DFT results

[r²SCAN+U] MoSbO5 (space group P21/c): principal component of the electric field gradient at the molybdenum site = -17.4 ×10²¹ V/m², asymmetry parameter of the electric field gradient at Mo = 0.80, unsigned quadrupole coupling constant (QCC) of Mo = 9.25 MHz, frequency of the uppermost Mo NQR line = 2.53 MHz, principal component of the electric field gradient at the antimony site = -9.48 ×10²¹ V/m², asymmetry parameter of the electric field gradient at Sb = 0.28
[r²SCAN+rVV10] Sr2KCs2Cl7 (space group I4/mmm, tetragonal): effective mass of electrons = 0.46 m0
[r2SCAN] Li4Pd2TlGe (space group P-4m2): formation energy = -0.47 eV per atom
[r2SCAN] Pd2RhCa3 (space group Cmmm, orthorhombic): ρλ figure of merit along the worst transport axis = 22.9 ×10⁻¹⁶ Ω m²